DFT results

CuFrO (Cmcm), (100) surface plane, 15.2 Å thick / HISS+SOC / electron affinity: 1.4 eV
RuNaRb2F6 (Fm-3m), (110) surface plane, 9.0 Å thick / r²SCAN+D3(BJ) / electron affinity: 4.0 eV
ordered MgS0.2Se0.8 (Immm), (010) surface plane, 10.8 Å thick / r²SCAN / electron affinity: 2.8 eV
AgF (P63/mmc), (10-10) surface plane, 13.2 Å thick / HSE (remark: doubtful) / electron affinity: 5.1 eV
ZrP2O6F2, sheet / HSE / electron affinity: 3.1 eV
InGaS2 (P21/m), (010) surface, 9.2 Å film / r²SCAN+rVV10 / electron affinity: 3.6 eV
MgVO3 (Cmcm), (010) surface, 10.1 Å film / HSE / electron affinity: 2.9 eV
B2S2O9 (C2), two-dimensional structure, thickness 1 layer / r²SCAN+D3(BJ) / electron affinity: 1.9 eV